Simulation summary

When HgTe<sub>6</sub> in C2 is calculated with r2SCAN+rVV10, the crystallographic density D<sub>x</sub> is 6.88 g/cm^3, the formation energy with respect to competing phases is 7 meV/atom and the E<sub>coh</sub> is 2.27 eV atom⁻¹. We ran r2SCAN+D4 on GeSiAs in R-3m and found that its crystallographic density D<sub>x</sub> is 4.25 g/cm^3. We ran PBEsol on YSc<sub>2</sub>P<sub>2</sub>S in Immm and found that its crystallographic density D<sub>x</sub> is 3.96 g/cm^3 and its electronic DOS g(E<sub>F</sub>) is 0.26 per eV per atom. Measurements on TaSi2 (P6222) find a density of 9.1 g/cm³ (ceramic, 298 K). When TaSi<sub>2</sub> in I4/mmm is calculated with PBEsol, the crystallographic density D<sub>x</sub> is 9.12 g/cm^3, the formation energy with respect to competing phases is 73 meV/atom and the electronic DOS g(E<sub>F</sub>) is 0.28 per eV per atom. When LiCuInI<sub>3</sub> in Cmcm is calculated with vdW-DF3-opt2, the crystallographic density D<sub>x</sub> is 5.27 g/cm^3 and the formation energy with respect to competing phases is 39 meV/atom. When LaPtTe in Pnma is calculated with r²SCAN, the crystallographic density D<sub>x</sub> is 9.61 g/cm^3, the formation energy with respect to competing phases is 201 meV/atom, the E<sub>coh</sub> is 5.26 eV atom⁻¹ and the electronic DOS g(E<sub>F</sub>) is 0.60 per eV per atom. When CoZnGa2 in I4/mmm (no spin) is calculated with r2SCAN+rVV10, the crystallographic density D<sub>x</sub> is 8.51 g/cm^3, the E<sub>coh</sub> is 3.20 eV atom⁻¹ and the electronic DOS g(E<sub>F</sub>) is 0.257 per eV per atom. When Ti<sub>2</sub>NTe<sub>2</sub> in I4/mmm is calculated with r2SCAN+D4, the crystallographic density D<sub>x</sub> is 5.43 g/cm^3, the formation energy with respect to competing phases is 191 meV/atom and the electronic DOS g(E<sub>F</sub>) is 0.49 per eV per atom.